Computed values

r2SCAN+rVV10 predicts that CsK2LaI6 (space group R3) has an electric field gradient Vzz at Cs of 3.85 ×10²¹ V/m², an EFG asymmetry parameter η at the Cs site of 0.00, an absolute value of eQV_zz/h at the cesium nucleus of 0.319 MHz, a highest Cs NQR frequency of 0.068 MHz, an electric field gradient Vzz at La of -2.12 ×10²¹ V/m² and an EFG asymmetry parameter η at the La site of 0.00.
r²SCAN predicts that ThV2Al20 (space group Fd-3m) has an electric field gradient Vzz at Th of 0.00 ×10²¹ V/m², an electric field gradient Vzz at V of -2.20 ×10²¹ V/m², an EFG asymmetry parameter η at the V site of 0.00, an absolute value of eQV_zz/h at the vanadium nucleus of 2.77 MHz and a highest V NQR frequency of 0.594 MHz.
r²SCAN predicts that NZP-type KZr2(AsO4)3 has an electric field gradient Vzz at K of -3.06 ×10²¹ V/m², an EFG asymmetry parameter η at the K site of 0.00, an absolute value of eQV_zz/h at the potassium nucleus of 4.46 MHz, a highest K NQR frequency of 2.23 MHz, an electric field gradient Vzz at Zr of -1.28 ×10²¹ V/m² and an EFG asymmetry parameter η at the Zr site of 0.00.
r2SCAN+U gives CrTa2O5N (space group Pmn21) an electric field gradient Vzz at Cr of -2.23 ×10²¹ V/m², an EFG asymmetry parameter η at the Cr site of 0.27, an absolute value of eQV_zz/h at the chromium nucleus of 8.09 MHz, a highest Cr NQR frequency of 4.09 MHz, an electric field gradient Vzz at Ta of -17.9 ×10²¹ V/m² and an EFG asymmetry parameter η at the Ta site of 0.28.
r2SCAN+rVV10 gives BiSe2 (space group C2/m) an electric field gradient Vzz at Bi of 7.24 ×10²¹ V/m², an EFG asymmetry parameter η at the Bi site of 0.33, an absolute value of eQV_zz/h at the bismuth nucleus of 73.8 MHz and a highest Bi NQR frequency of 12.2 MHz.
r2SCAN+rVV10 gives AgGa2Te3I (space group Cm) an electric field gradient Vzz at Ag of -5.21 ×10²¹ V/m², an EFG asymmetry parameter η at the Ag site of 0.20, an electric field gradient Vzz at I of 52.7 ×10²¹ V/m², an EFG asymmetry parameter η at the I site of 0.63, an absolute value of eQV_zz/h at the iodine nucleus of 876 MHz and a highest I NQR frequency of 246 MHz.
r²SCAN predicts that HfAsH (space group P-6m2) has an electric field gradient Vzz at Hf of -3.22 ×10²¹ V/m², an EFG asymmetry parameter η at the Hf site of 0.00, an absolute value of eQV_zz/h at the hafnium nucleus of 262 MHz, a highest Hf NQR frequency of 56.2 MHz, an electric field gradient Vzz at As of 1.90 ×10²¹ V/m² and an EFG asymmetry parameter η at the As site of 0.00.
r²SCAN predicts that CaFeAgP (space group P4/nmm) has an electric field gradient Vzz at Ag of 13.2 ×10²¹ V/m², an EFG asymmetry parameter η at the Ag site of 0.00, an electric field gradient Vzz at P of 0.74 ×10²¹ V/m² and an EFG asymmetry parameter η at the P site of 0.41.
r2SCAN+rVV10 gives C2H5KN3O3PS2 (space group P-1) an electric field gradient Vzz at K of 1.63 ×10²¹ V/m², an EFG asymmetry parameter η at the K site of 0.08, an absolute value of eQV_zz/h at the potassium nucleus of 2.38 MHz, a highest K NQR frequency of 1.19 MHz, an electric field gradient Vzz at P of 4.78 ×10²¹ V/m² and an EFG asymmetry parameter η at the P site of 0.98.
r2SCAN+rVV10 predicts that Ag3Te2Cl (space group P-1) has an electric field gradient Vzz at Cl of -3.78 ×10²¹ V/m², an EFG asymmetry parameter η at the Cl site of 0.72, an absolute value of eQV_zz/h at the chlorine nucleus of 7.47 MHz and a highest Cl NQR frequency of 4.05 MHz.
r²SCAN gives VW2MoCr (space group P2_1/m) an electric field gradient Vzz at V of 0.39 ×10²¹ V/m², an EFG asymmetry parameter η at the V site of 0.94, an absolute value of eQV_zz/h at the vanadium nucleus of 0.491 MHz, a highest V NQR frequency of 0.095 MHz, an electric field gradient Vzz at Mo of -1.66 ×10²¹ V/m² and an EFG asymmetry parameter η at the Mo site of 0.49.
r²SCAN gives MgTi2Co2 (space group P4/mbm) an electric field gradient Vzz at Mg of 3.06 ×10²¹ V/m², an EFG asymmetry parameter η at the Mg site of 0.03, an absolute value of eQV_zz/h at the magnesium nucleus of 14.7 MHz, a highest Mg NQR frequency of 4.42 MHz, an electric field gradient Vzz at Ti of 3.37 ×10²¹ V/m² and an EFG asymmetry parameter η at the Ti site of 0.30.
r²SCAN gives BaHfSi3O9 (space group P-6c2) an electric field gradient Vzz at Ba of 14.0 ×10²¹ V/m², an EFG asymmetry parameter η at the Ba site of 0.00, an absolute value of eQV_zz/h at the barium nucleus of 79.9 MHz, a highest Ba NQR frequency of 39.9 MHz, an electric field gradient Vzz at Hf of 0.044 ×10²¹ V/m² and an EFG asymmetry parameter η at the Hf site of 0.00.
r2SCAN+rVV10 gives Ga2TaNb2S6 (space group R32) an electric field gradient Vzz at Ga of -3.19 ×10²¹ V/m², an EFG asymmetry parameter η at the Ga site of 0.00, an absolute value of eQV_zz/h at the gallium nucleus of 13.2 MHz, a highest Ga NQR frequency of 6.60 MHz, an electric field gradient Vzz at Ta of -11.7 ×10²¹ V/m² and an EFG asymmetry parameter η at the Ta site of 0.00.
r2SCAN+rVV10 predicts that ordered HgTe0.5S0.5 (space group P-4m2) has an electric field gradient Vzz at Te of 10.2 ×10²¹ V/m², an EFG asymmetry parameter η at the Te site of 0.00, an electric field gradient Vzz at S of -3.58 ×10²¹ V/m², an EFG asymmetry parameter η at the S site of 0.00, an absolute value of eQV_zz/h at the sulfur nucleus of 6.01 MHz and a highest S NQR frequency of 3.00 MHz.
r²SCAN predicts that Sc6ZrS8 (space group Fm-3m) has an electric field gradient Vzz at Sc of -0.71 ×10²¹ V/m², an EFG asymmetry parameter η at the Sc site of 0.40, an absolute value of eQV_zz/h at the scandium nucleus of 3.80 MHz, a highest Sc NQR frequency of 0.801 MHz and an electric field gradient Vzz at Zr of 0.00 ×10²¹ V/m².
r²SCAN gives CaPtF6 (space group P-31c) an electric field gradient Vzz at Ca of -1.16 ×10²¹ V/m², an EFG asymmetry parameter η at the Ca site of 0.00, an absolute value of eQV_zz/h at the calcium nucleus of 1.14 MHz, a highest Ca NQR frequency of 0.245 MHz, an electric field gradient Vzz at F of 21.5 ×10²¹ V/m² and an EFG asymmetry parameter η at the F site of 0.07.
r²SCAN predicts that PtIn6Ge2O9 (space group Fm-3m) has an electric field gradient Vzz at Pt of 0.00 ×10²¹ V/m², an electric field gradient Vzz at In of -17.9 ×10²¹ V/m², an EFG asymmetry parameter η at the In site of 0.00, an absolute value of eQV_zz/h at the indium nucleus of 335 MHz, a highest In NQR frequency of 55.8 MHz and an electric field gradient Vzz at Ge of 0.00 ×10²¹ V/m².
r²SCAN predicts that ZnPdF4 (space group C2/c) has an electric field gradient Vzz at Zn of -2.90 ×10²¹ V/m², an EFG asymmetry parameter η at the Zn site of 0.44, an absolute value of eQV_zz/h at the zinc nucleus of 8.56 MHz and a highest Zn NQR frequency of 2.48 MHz.
r²SCAN gives CsNa2NbO4 (space group I-42m) an electric field gradient Vzz at Cs of -2.05 ×10²¹ V/m², an EFG asymmetry parameter η at the Cs site of 0.00, an absolute value of eQV_zz/h at the cesium nucleus of 0.170 MHz, a highest Cs NQR frequency of 0.036 MHz, an electric field gradient Vzz at Na of 1.70 ×10²¹ V/m² and an EFG asymmetry parameter η at the Na site of 0.00.
r²SCAN predicts that Y3Zn4Ga2 (space group C2/m) has an electric field gradient Vzz at Ga of 5.34 ×10²¹ V/m², an EFG asymmetry parameter η at the Ga site of 0.06, an absolute value of eQV_zz/h at the gallium nucleus of 22.1 MHz and a highest Ga NQR frequency of 11.1 MHz.
r²SCAN predicts that Cs2TlRh3F12 (space group R-3m) has an electric field gradient Vzz at Cs of -6.23 ×10²¹ V/m², an EFG asymmetry parameter η at the Cs site of 0.00, an absolute value of eQV_zz/h at the cesium nucleus of 0.517 MHz, a highest Cs NQR frequency of 0.111 MHz, an electric field gradient Vzz at Tl of 6.09 ×10²¹ V/m² and an EFG asymmetry parameter η at the Tl site of 0.00.
r²SCAN gives La4PtGa12 (space group Im-3m) an electric field gradient Vzz at La of 7.21 ×10²¹ V/m², an EFG asymmetry parameter η at the La site of 0.00, an absolute value of eQV_zz/h at the lanthanum nucleus of 35.9 MHz, a highest La NQR frequency of 7.70 MHz and an electric field gradient Vzz at Pt of 0.00 ×10²¹ V/m².
r²SCAN gives Mg2Ru2In (space group Cmmm) an electric field gradient Vzz at Mg of -2.87 ×10²¹ V/m², an EFG asymmetry parameter η at the Mg site of 0.85, an absolute value of eQV_zz/h at the magnesium nucleus of 13.8 MHz, a highest Mg NQR frequency of 3.75 MHz, an electric field gradient Vzz at Ru of 3.43 ×10²¹ V/m² and an EFG asymmetry parameter η at the Ru site of 0.81.
r²SCAN gives TaPd8Al2 (space group C2/m) an electric field gradient Vzz at Ta of -6.02 ×10²¹ V/m², an EFG asymmetry parameter η at the Ta site of 0.54, an absolute value of eQV_zz/h at the tantalum nucleus of 462 MHz, a highest Ta NQR frequency of 95.9 MHz, an electric field gradient Vzz at Al of 1.20 ×10²¹ V/m² and an EFG asymmetry parameter η at the Al site of 0.81.
r²SCAN gives CrCo3Ni2 (space group C2/m) an electric field gradient Vzz at Cr of -0.57 ×10²¹ V/m², an EFG asymmetry parameter η at the Cr site of 0.59, an absolute value of eQV_zz/h at the chromium nucleus of 2.08 MHz and a highest Cr NQR frequency of 1.10 MHz.
r2SCAN+rVV10 predicts that C7H16N2O9 (space group P2_12_12) has an electric field gradient Vzz at N of 2.43 ×10²¹ V/m², an EFG asymmetry parameter η at the N site of 0.24, an absolute value of eQV_zz/h at the nitrogen nucleus of 1.20 MHz and a highest N NQR frequency of 0.973 MHz.
r2SCAN+rVV10 predicts that Ba2SiAsP (space group Pmmn) has an electric field gradient Vzz at Ba of 2.63 ×10²¹ V/m², an EFG asymmetry parameter η at the Ba site of 0.95, an absolute value of eQV_zz/h at the barium nucleus of 15.0 MHz, a highest Ba NQR frequency of 8.55 MHz, an electric field gradient Vzz at Si of 3.33 ×10²¹ V/m² and an EFG asymmetry parameter η at the Si site of 0.59.
r²SCAN gives HgCdF5 (space group C2/c) an electric field gradient Vzz at Cd of -6.16 ×10²¹ V/m² and an EFG asymmetry parameter η at the Cd site of 0.94.
r²SCAN predicts that Sr3Cu2Sn7 (space group Cmmm) has an electric field gradient Vzz at Cu of -0.78 ×10²¹ V/m², an EFG asymmetry parameter η at the Cu site of 0.51, an absolute value of eQV_zz/h at the copper nucleus of 4.17 MHz and a highest Cu NQR frequency of 2.17 MHz.
r²SCAN gives LuNiGa2 (space group Cmcm) an electric field gradient Vzz at Lu of -11.3 ×10²¹ V/m², an EFG asymmetry parameter η at the Lu site of 0.86, an absolute value of eQV_zz/h at the lutetium nucleus of 952 MHz, a highest Lu NQR frequency of 188 MHz, an electric field gradient Vzz at Ni of 3.11 ×10²¹ V/m² and an EFG asymmetry parameter η at the Ni site of 0.50.
r²SCAN gives NiPd7Cu4 (space group P-1) an electric field gradient Vzz at Ni of -3.07 ×10²¹ V/m², an EFG asymmetry parameter η at the Ni site of 0.93, an absolute value of eQV_zz/h at the nickel nucleus of 12.0 MHz and a highest Ni NQR frequency of 6.83 MHz.